DFT results

Within r2SCAN meta-GGA, Mg2Si (space group Pnma) (at 4 GPa) is found to have a N(E) within ~0.4 eV of E_F of 0.154 states/eV per atom.
Within DFT (PBEsol), Fe5Ni6Al (space group Immm, no. 71) (+1.5% uniaxial strain along [001]) is found to have a N(E) within ~0.4 eV of E_F of 0.797 states/eV per atom, a spin polarisation in the vicinity of the Fermi level of -34.95 %, a maximum local spin moment of 2.664 Bohr magnetons, a strain energy of 0.956 meV per atom and a uniaxial stress (tension positive) of 2.017 GPa.
Nb3PdO8 (space group Cm) (on the lattice of Nb3NiO8) was studied in DFT (PBEsol), where its N(E) within ~0.4 eV of E_F equals 0.253 states/eV per atom.
FeCoPt (space group Pnma, no. 62) (on the lattice of FeCoNi) was studied in r2SCAN meta-GGA, where its N(E) within ~0.4 eV of E_F equals 0.745 states/eV per atom, its spin polarisation in the vicinity of the Fermi level equals -61.82 % and its maximum local spin moment equals 2.841 Bohr magnetons.
Sn4Cd2STe5 (space group P3m1, no. 156) was studied in HSE06 hybrid DFT, where its N(E) within ~0.4 eV of E_F equals 0.078 states/eV per atom.
Cu4Si2SeSTe4 (space group Cm) was studied in MS-B86bl, where its N(E) within ~0.4 eV of E_F equals 0.260 states/eV per atom.
Sr2YScAg4Zn4 (space group C2/m, no. 12) (+1.12% shear strain between [001] and [010]) was studied in HSE06 hybrid DFT, where its N(E) within ~0.4 eV of E_F equals 0.644 states/eV per atom, its strain energy equals 0.061 meV per atom and its tangential stress equals 0.094 GPa.
Within r2SCAN meta-GGA, Ti2SiMoC4 (space group P3m1, no. 156) (-3% biaxial strain in the (0001) plane, other dimensions held) is found to have a N(E) within ~0.4 eV of E_F of 0.337 states/eV per atom, a strain energy of 32.43 meV per atom and a mean biaxial stress (tension positive) of -14.76 GPa.
Within TASK, Fe7Pt2Ni5 (space group P4/mmm, no. 123) is found to have a N(E) within ~0.4 eV of E_F of 0.652 states/eV per atom, a spin polarisation in the vicinity of the Fermi level of -57.37 % and a maximum local spin moment of 3.153 Bohr magnetons.
Within r2SCAN meta-GGA, Ta3Pt2Ni (space group P2_1/m, no. 11) (on the lattice of Zr3Pt2Ni) is found to have a N(E) within ~0.4 eV of E_F of 0.746 states/eV per atom.
In4Al3As4Bi3 (space group R3m, no. 160) (on the lattice of In4Al3As4Sb3) was studied in DFT (PBEsol), where its N(E) within ~0.4 eV of E_F equals 0.130 states/eV per atom.
Within DFT (PBEsol), Ba2FeNi3P8 (space group P-4m2, no. 115) is found to have a N(E) within ~0.4 eV of E_F of 0.497 states/eV per atom, a spin polarisation in the vicinity of the Fermi level of -5.29 % and a maximum local spin moment of 0.630 Bohr magnetons.
Within TASK, HfFe4Al8 (space group I4/mmm, no. 139) is found to have a N(E) within ~0.4 eV of E_F of 0.444 states/eV per atom, a spin polarisation in the vicinity of the Fermi level of -30.47 % and a maximum local spin moment of 2.126 Bohr magnetons.
Ti3Se5 (space group C2/c, no. 15) (+1.2% uniaxial strain along [010]) was studied in GFN1-xTB (tight binding), where its N(E) within ~0.4 eV of E_F equals 2.406 states/eV per atom.
Within DFT (PBEsol), BaCa2CuSi2O8 (space group P-3m1, no. 164) is found to have a N(E) within ~0.4 eV of E_F of 0.179 states/eV per atom, a spin polarisation in the vicinity of the Fermi level of -96.10 % and a maximum local spin moment of 0.689 Bohr magnetons.
Within HSE06 hybrid DFT, CoAuCu4Sn6 (space group P-3m1, no. 164) is found to have a N(E) within ~0.4 eV of E_F of 0.314 states/eV per atom.